{"formula": "Pd2TiZrSi4", "sg": "Pm", "case": "+1.5% biaxial strain in (001), no Poisson relaxation", "xc": "LDA", "calculated bandgap energy [eV]": 0.0}
{"formula": "hexagonal SnTi3", "xc": "vdW-DF-cx", "calculated bandgap energy [eV]": 0.0}
{"formula": "AgSe2O5", "sg": "C2/c", "case": "-4.5% biaxial strain in the (001) plane", "xc": "M06-SX", "calculated bandgap energy [eV]": 0.0}
{"formula": "Sr2HfIrO6", "sg": "C2/m", "xc": "r2SCAN", "calculated bandgap energy [eV]": 0.0}